gaseous Hf(NH2)2(NMe2)2, name: diamidobis(dimethylamido)hafnium; binary-encounter-Bethe (BEB) theory on G0W0 levels//ωB97X-D3(BJ) (remark: not checked against measurements); total ionization cross section at an incident electron energy of 10 eV 0.912 Å²; total ionization cross section at an incident electron energy of 12 eV 2.38 Å²; total ionization cross section at an incident electron energy of 15 eV 5.39 Å²; total ionization cross section at an incident electron energy of 20 eV 11.7 Å²; total ionization cross section at an incident electron energy of 30 eV 20.4 Å²; total ionization cross section at an incident electron energy of 50 eV 27.4 Å²
gaseous MoCl4(OMe), name: tetrachloro(methoxo)molybdenum; binary-encounter-Bethe (BEB) theory on Hartree-Fock orbitals with an ωB97M-V threshold (remark: not checked against measurements; its ionization threshold is unsure); total ionization cross section at an incident electron energy of 10 eV 0.0634 Å²
gaseous IrCl, name: iridium monochloride; binary-encounter-Bethe (BEB) theory on G0W0 levels//ωB97X-D3(BJ) (remark: not checked against measurements); total ionization cross section at an incident electron energy of 10 eV 0.277 Å²; total ionization cross section at an incident electron energy of 12 eV 1.20 Å²; total ionization cross section at an incident electron energy of 15 eV 3.03 Å²; total ionization cross section at an incident electron energy of 20 eV 5.65 Å²; total ionization cross section at an incident electron energy of 30 eV 8.70 Å²; total ionization cross section at an incident electron energy of 50 eV 10.8 Å²
gaseous MoCl5(NHMe2), name: pentachloro(dimethylamine)molybdenum; binary-encounter-Bethe (BEB) theory on G0W0 levels//ωB97X-D3(BJ) (remark: not checked against measurements); total ionization cross section at an incident electron energy of 10 eV 0.0628 Å²; total ionization cross section at an incident electron energy of 12 eV 0.997 Å²; total ionization cross section at an incident electron energy of 15 eV 4.89 Å²; total ionization cross section at an incident electron energy of 20 eV 12.4 Å²; total ionization cross section at an incident electron energy of 30 eV 22.4 Å²; total ionization cross section at an incident electron energy of 50 eV 30.1 Å²
gaseous GaMe2(OEt), name: ethoxodimethylgallium; binary-encounter-Bethe (BEB) theory on Hartree-Fock orbitals with an ωB97M-V threshold (remark: not checked against measurements); total ionization cross section at an incident electron energy of 10 eV 0.0412 Å²
gaseous SeCl(NEt2), name: chloro(diethylamido)selenium; binary-encounter-Bethe (BEB) theory on G0W0 levels//ωB97X-D3(BJ) (remark: not checked against measurements); total ionization cross section at an incident electron energy of 10 eV 0.373 Å²; total ionization cross section at an incident electron energy of 12 eV 1.21 Å²; total ionization cross section at an incident electron energy of 15 eV 3.71 Å²; total ionization cross section at an incident electron energy of 20 eV 8.72 Å²; total ionization cross section at an incident electron energy of 30 eV 15.8 Å²; total ionization cross section at an incident electron energy of 50 eV 21.2 Å²
gaseous Hf(vinyl)4, name: tetravinylhafnium; binary-encounter-Bethe (BEB) theory on Hartree-Fock orbitals with an ωB97M-V threshold (remark: not checked against measurements); total ionization cross section at an incident electron energy of 10 eV 0.225 Å²; total ionization cross section at an incident electron energy of 12 eV 2.03 Å²
gaseous SbCl3(NH3), name: amminetrichloroantimony; binary-encounter-Bethe (BEB) theory on G0W0 levels//ωB97X-D3(BJ) (remark: not checked against measurements); total ionization cross section at an incident electron energy of 10 eV 0.0181 Å²; total ionization cross section at an incident electron energy of 12 eV 0.696 Å²; total ionization cross section at an incident electron energy of 15 eV 3.48 Å²; total ionization cross section at an incident electron energy of 20 eV 7.96 Å²; total ionization cross section at an incident electron energy of 30 eV 13.8 Å²; total ionization cross section at an incident electron energy of 50 eV 18.1 Å²
gaseous Zr(CH2SiMe3)Cl3, name: trichloro(trimethylsilylmethyl)zirconium; binary-encounter-Bethe (BEB) theory on G0W0 levels//ωB97X-D3(BJ) (remark: not checked against measurements); total ionization cross section at an incident electron energy of 10 eV 0.00633 Å²; total ionization cross section at an incident electron energy of 12 eV 0.534 Å²; total ionization cross section at an incident electron energy of 15 eV 4.23 Å²; total ionization cross section at an incident electron energy of 20 eV 11.9 Å²; total ionization cross section at an incident electron energy of 30 eV 21.9 Å²; total ionization cross section at an incident electron energy of 50 eV 29.3 Å²
gaseous ZnMe2(PMe3), name: dimethyl(trimethylphosphine)zinc; binary-encounter-Bethe (BEB) theory on Hartree-Fock orbitals with an ωB97M-V threshold (remark: not checked against measurements); total ionization cross section at an incident electron energy of 10 eV 0.518 Å²; total ionization cross section at an incident electron energy of 12 eV 1.26 Å²; total ionization cross section at an incident electron energy of 15 eV 3.18 Å²
gaseous P(OH), name: hydroxophosphorus; binary-encounter-Bethe (BEB) theory on G0W0 levels//ωB97X-D3(BJ) (remark: not checked against measurements); total ionization cross section at an incident electron energy of 10 eV 0.205 Å²; total ionization cross section at an incident electron energy of 12 eV 0.611 Å²; total ionization cross section at an incident electron energy of 15 eV 1.27 Å²; total ionization cross section at an incident electron energy of 20 eV 2.47 Å²; total ionization cross section at an incident electron energy of 30 eV 4.15 Å²; total ionization cross section at an incident electron energy of 50 eV 5.42 Å²
gaseous CoI2, name: cobalt diiodide; binary-encounter-Bethe (BEB) theory on Hartree-Fock orbitals with an ωB97M-V threshold (remark: not checked against measurements); total ionization cross section at an incident electron energy of 10 eV 0.00538 Å²; total ionization cross section at an incident electron energy of 12 eV 1.19 Å²
gaseous ZnCpEt, name: (cyclopentadienyl)(ethyl)zinc; binary-encounter-Bethe (BEB) theory on G0W0 levels//ωB97X-D3(BJ) (remark: not checked against measurements); total ionization cross section at an incident electron energy of 10 eV 0.518 Å²; total ionization cross section at an incident electron energy of 12 eV 1.47 Å²; total ionization cross section at an incident electron energy of 15 eV 3.60 Å²; total ionization cross section at an incident electron energy of 20 eV 7.93 Å²; total ionization cross section at an incident electron energy of 30 eV 14.4 Å²; total ionization cross section at an incident electron energy of 50 eV 19.7 Å²
gaseous Cu(acac)(C2Me2), name: (acetylacetonato)(2-butyne)copper; binary-encounter-Bethe (BEB) theory on G0W0 levels//ωB97X-D3(BJ) (remark: not checked against measurements); total ionization cross section at an incident electron energy of 10 eV 0.607 Å²; total ionization cross section at an incident electron energy of 12 eV 1.65 Å²; total ionization cross section at an incident electron energy of 15 eV 3.89 Å²; total ionization cross section at an incident electron energy of 20 eV 9.84 Å²; total ionization cross section at an incident electron energy of 30 eV 18.8 Å²; total ionization cross section at an incident electron energy of 50 eV 27.0 Å²
gaseous YOF, name: fluorooxoyttrium; binary-encounter-Bethe (BEB) theory on G0W0 levels//ωB97X-D3(BJ) (remark: not checked against measurements); total ionization cross section at an incident electron energy of 10 eV 0.215 Å²; total ionization cross section at an incident electron energy of 12 eV 0.880 Å²; total ionization cross section at an incident electron energy of 15 eV 2.02 Å²; total ionization cross section at an incident electron energy of 20 eV 3.71 Å²; total ionization cross section at an incident electron energy of 30 eV 5.79 Å²; total ionization cross section at an incident electron energy of 50 eV 7.79 Å²
gaseous SiMe2(NCO), name: (isocyanato)dimethylsilicon; binary-encounter-Bethe (BEB) theory on G0W0 levels//ωB97X-D3(BJ) (remark: not checked against measurements); total ionization cross section at an incident electron energy of 10 eV 0.267 Å²; total ionization cross section at an incident electron energy of 12 eV 0.648 Å²; total ionization cross section at an incident electron energy of 15 eV 1.79 Å²; total ionization cross section at an incident electron energy of 20 eV 4.93 Å²; total ionization cross section at an incident electron energy of 30 eV 9.54 Å²; total ionization cross section at an incident electron energy of 50 eV 13.4 Å²
gaseous SiH3, name: silyl radical; binary-encounter-Bethe (BEB) theory on G0W0 levels//ωB97X-D3(BJ) (remark: not checked against measurements); total ionization cross section at an incident electron energy of 10 eV 0.144 Å²; total ionization cross section at an incident electron energy of 12 eV 0.422 Å²; total ionization cross section at an incident electron energy of 15 eV 1.15 Å²; total ionization cross section at an incident electron energy of 20 eV 2.48 Å²; total ionization cross section at an incident electron energy of 30 eV 4.14 Å²; total ionization cross section at an incident electron energy of 50 eV 5.01 Å²
gaseous LiI, name: lithium iodide; binary-encounter-Bethe (BEB) theory on G0W0 levels//ωB97X-D3(BJ) (remark: not checked against measurements); total ionization cross section at an incident electron energy of 10 eV 1.06 Å²; total ionization cross section at an incident electron energy of 12 eV 2.75 Å²; total ionization cross section at an incident electron energy of 15 eV 4.76 Å²; total ionization cross section at an incident electron energy of 20 eV 6.89 Å²; total ionization cross section at an incident electron energy of 30 eV 8.90 Å²; total ionization cross section at an incident electron energy of 50 eV 9.38 Å²
gaseous CHFI, name: fluoroiodomethyl radical; binary-encounter-Bethe (BEB) theory on G0W0 levels//ωB97X-D3(BJ) (remark: not checked against measurements); total ionization cross section at an incident electron energy of 10 eV 0.0945 Å²; total ionization cross section at an incident electron energy of 12 eV 0.676 Å²; total ionization cross section at an incident electron energy of 15 eV 1.88 Å²; total ionization cross section at an incident electron energy of 20 eV 3.66 Å²; total ionization cross section at an incident electron energy of 30 eV 6.18 Å²; total ionization cross section at an incident electron energy of 50 eV 8.08 Å²
gaseous GaMe3(thf), name: trimethyl(tetrahydrofuran)gallium; binary-encounter-Bethe (BEB) theory on G0W0 levels//ωB97X-D3(BJ) (remark: not checked against measurements); total ionization cross section at an incident electron energy of 10 eV 0.298 Å²; total ionization cross section at an incident electron energy of 12 eV 1.00 Å²; total ionization cross section at an incident electron energy of 15 eV 3.60 Å²; total ionization cross section at an incident electron energy of 20 eV 9.24 Å²; total ionization cross section at an incident electron energy of 30 eV 17.6 Å²; total ionization cross section at an incident electron energy of 50 eV 24.4 Å²
gaseous RuI2(CO)2, name: dicarbonyldiiodoruthenium; binary-encounter-Bethe (BEB) theory on G0W0 levels//ωB97X-D3(BJ) (remark: not checked against measurements); total ionization cross section at an incident electron energy of 10 eV 0.487 Å²; total ionization cross section at an incident electron energy of 12 eV 2.46 Å²; total ionization cross section at an incident electron energy of 15 eV 5.89 Å²; total ionization cross section at an incident electron energy of 20 eV 10.5 Å²; total ionization cross section at an incident electron energy of 30 eV 17.0 Å²; total ionization cross section at an incident electron energy of 50 eV 21.4 Å²
gaseous Fe(PF3)3, name: tris(trifluorophosphine)iron; binary-encounter-Bethe (BEB) theory on G0W0 levels//ωB97X-D3(BJ) (remark: not checked against measurements); total ionization cross section at an incident electron energy of 10 eV 0.313 Å²; total ionization cross section at an incident electron energy of 12 eV 0.810 Å²; total ionization cross section at an incident electron energy of 15 eV 1.70 Å²; total ionization cross section at an incident electron energy of 20 eV 4.42 Å²; total ionization cross section at an incident electron energy of 30 eV 10.9 Å²; total ionization cross section at an incident electron energy of 50 eV 17.9 Å²
gaseous CCl2I, name: dichloroiodomethyl radical; binary-encounter-Bethe (BEB) theory on G0W0 levels//ωB97X-D3(BJ) (remark: not checked against measurements); total ionization cross section at an incident electron energy of 10 eV 0.166 Å²; total ionization cross section at an incident electron energy of 12 eV 0.881 Å²; total ionization cross section at an incident electron energy of 15 eV 2.89 Å²; total ionization cross section at an incident electron energy of 20 eV 6.28 Å²; total ionization cross section at an incident electron energy of 30 eV 10.6 Å²; total ionization cross section at an incident electron energy of 50 eV 13.7 Å²
gaseous Pt(CO)2(CNMe), name: dicarbonyl(methyl isocyanide)platinum; binary-encounter-Bethe (BEB) theory on G0W0 levels//ωB97X-D3(BJ) (remark: not checked against measurements); total ionization cross section at an incident electron energy of 10 eV 0.763 Å²; total ionization cross section at an incident electron energy of 12 eV 2.01 Å²; total ionization cross section at an incident electron energy of 15 eV 3.84 Å²; total ionization cross section at an incident electron energy of 20 eV 7.81 Å²; total ionization cross section at an incident electron energy of 30 eV 13.8 Å²; total ionization cross section at an incident electron energy of 50 eV 19.0 Å²
gaseous NEt3, name: triethylamine; binary-encounter-Bethe (BEB) theory on G0W0 levels//ωB97X-D3(BJ) (remark: not checked against measurements); total ionization cross section at an incident electron energy of 10 eV 0.293 Å²; total ionization cross section at an incident electron energy of 12 eV 0.627 Å²; total ionization cross section at an incident electron energy of 15 eV 2.48 Å²; total ionization cross section at an incident electron energy of 20 eV 7.04 Å²; total ionization cross section at an incident electron energy of 30 eV 13.8 Å²; total ionization cross section at an incident electron energy of 50 eV 19.3 Å²
gaseous Te(SiH3)2, name: bis(silyl)tellurium; binary-encounter-Bethe (BEB) theory on G0W0 levels//ωB97X-D3(BJ) (remark: not checked against measurements); total ionization cross section at an incident electron energy of 10 eV 0.502 Å²; total ionization cross section at an incident electron energy of 12 eV 1.64 Å²; total ionization cross section at an incident electron energy of 15 eV 4.18 Å²; total ionization cross section at an incident electron energy of 20 eV 8.12 Å²; total ionization cross section at an incident electron energy of 30 eV 12.9 Å²; total ionization cross section at an incident electron energy of 50 eV 15.2 Å²
gaseous Ru(CO)3(PF3), name: tricarbonyl(trifluorophosphine)ruthenium; binary-encounter-Bethe (BEB) theory on G0W0 levels//ωB97X-D3(BJ) (remark: not checked against measurements); total ionization cross section at an incident electron energy of 10 eV 0.466 Å²; total ionization cross section at an incident electron energy of 12 eV 1.34 Å²; total ionization cross section at an incident electron energy of 15 eV 2.63 Å²; total ionization cross section at an incident electron energy of 20 eV 5.91 Å²; total ionization cross section at an incident electron energy of 30 eV 12.2 Å²; total ionization cross section at an incident electron energy of 50 eV 18.2 Å²
gaseous B(NH2)3, name: triaminoborane; binary-encounter-Bethe (BEB) theory on G0W0 levels//ωB97X-D3(BJ) (remark: not checked against measurements); total ionization cross section at an incident electron energy of 10 eV 0.185 Å²; total ionization cross section at an incident electron energy of 12 eV 0.721 Å²; total ionization cross section at an incident electron energy of 15 eV 1.75 Å²; total ionization cross section at an incident electron energy of 20 eV 3.82 Å²; total ionization cross section at an incident electron energy of 30 eV 7.01 Å²; total ionization cross section at an incident electron energy of 50 eV 9.78 Å²
gaseous PBr3, name: phosphorus tribromide; binary-encounter-Bethe (BEB) theory on G0W0 levels//ωB97X-D3(BJ) (remark: not checked against measurements); total ionization cross section at an incident electron energy of 10 eV 0.0120 Å²; total ionization cross section at an incident electron energy of 12 eV 0.909 Å²; total ionization cross section at an incident electron energy of 15 eV 3.62 Å²; total ionization cross section at an incident electron energy of 20 eV 7.85 Å²; total ionization cross section at an incident electron energy of 30 eV 12.9 Å²; total ionization cross section at an incident electron energy of 50 eV 16.1 Å²
gaseous PtCl2(PMe3), name: dichloro(trimethylphosphine)platinum; binary-encounter-Bethe (BEB) theory on Hartree-Fock orbitals with an ωB97M-V threshold (remark: not checked against measurements); total ionization cross section at an incident electron energy of 10 eV 0.273 Å²; total ionization cross section at an incident electron energy of 12 eV 1.03 Å²; total ionization cross section at an incident electron energy of 15 eV 3.42 Å²; total ionization cross section at an incident electron energy of 20 eV 8.61 Å²; total ionization cross section at an incident electron energy of 30 eV 16.1 Å²; total ionization cross section at an incident electron energy of 50 eV 22.3 Å²
gaseous TeCl, name: tellurium monochloride; binary-encounter-Bethe (BEB) theory on G0W0 levels//ωB97X-D3(BJ) (remark: not checked against measurements); total ionization cross section at an incident electron energy of 10 eV 0.393 Å²; total ionization cross section at an incident electron energy of 12 eV 1.15 Å²; total ionization cross section at an incident electron energy of 15 eV 2.69 Å²; total ionization cross section at an incident electron energy of 20 eV 4.92 Å²; total ionization cross section at an incident electron energy of 30 eV 7.54 Å²; total ionization cross section at an incident electron energy of 50 eV 9.03 Å²
gaseous MoO2Cl(NEtMe), name: chloro(ethylmethylamido)dioxomolybdenum; binary-encounter-Bethe (BEB) theory on G0W0 levels//ωB97X-D3(BJ) (remark: not checked against measurements); total ionization cross section at an incident electron energy of 10 eV 0.0215 Å²; total ionization cross section at an incident electron energy of 12 eV 0.379 Å²; total ionization cross section at an incident electron energy of 15 eV 2.26 Å²; total ionization cross section at an incident electron energy of 20 eV 6.91 Å²; total ionization cross section at an incident electron energy of 30 eV 13.8 Å²; total ionization cross section at an incident electron energy of 50 eV 19.8 Å²